With r2SCAN meta-GGA, we obtain for cotunnite (lead chloride) (space group Pnma) (+2.25% biaxial strain parallel to (010)) (remark: doubtful) an electron effective mass m* of 0.91 m_e. With DFT (PBE), we obtain for bismuth disulfide (space group C2/m) (-1.6% uniaxial deformation along [100]) an electron effective mass m* of 0.35 m_e. With SCAN, we obtain for MnO (space group R-3m) (+2% uniaxial strain along [11-20]) an electron effective mass m* of 0.33 m_e. With DFT-LDA, we obtain for Sc$_2$InN$_3$ (space group P$\bar{3}$m1) an electron effective mass m* of 0.32 m_e. With PBE+D3(BJ), we obtain for WMoS4 (space group R3m) (+2.25% biaxial strain in the (0001) plane, other dimensions held) an electron effective mass m* of 0.61 m_e. With r2SCAN meta-GGA, we obtain for SnSiO$_4$ (space group I4$_1$md) ((001) biaxial strain, ε$_∥$ = +2.4%, ε$_⊥$ = 0) an electron effective mass m* of 0.28 m_e. With GLLB-SC, we obtain for B$_3$BiAsSb (space group P3m1) an electron effective mass m* of 0.17 m_e. Calculations on cubic CsPbCl3 (space group Pm-3m) with DFT-LDA yield an electron effective mass m* of 0.20 m_e. Calculations on In$_2$GaAlN$_4$ (space group P3m1) (+0.5% biaxial strain parallel to (0001)) with MS2 yield an electron effective mass m* of 0.09 m_e. With DFT (PBEsol), we obtain for Y$_2$Sc$_2$AlInN$_6$ (space group P2/m) (-3% biaxial strain parallel to (001)) (remark: doubtful) an electron effective mass m* of 0.34 m_e. Calculations on PbLiOF (space group P4/nmm) with DFT (PBE) yield an electron effective mass m* of 0.94 m_e. With DFT (PBE), we obtain for TiSiC$_2$ (space group P6$_3$mc) an electron effective mass m* of 0.38 m_e. Calculations on WTeMoO9 (space group P-3m1) (P-3m1 order with 100% unlike pairs) with optB86b-vdW yield an electron effective mass m* of 0.61 m_e. With mBJ, we obtain for Pb2HfZrO6 (space group Fm-3m) an electron effective mass m* of 0.34 m_e. Calculations on Cd$_2$ZnTe$_3$ (space group I$\bar{4}$m2) (-3% uniaxial deformation along [001]) with DFT (PBEsol) yield an electron effective mass m* of 0.06 m_e. Calculations on Ge$_3$Si$_3$N$_8$ (space group C2) (-4.5% uniaxial deformation along [001]) with DFT (PBEsol) yield an electron effective mass m* of 0.41 m_e.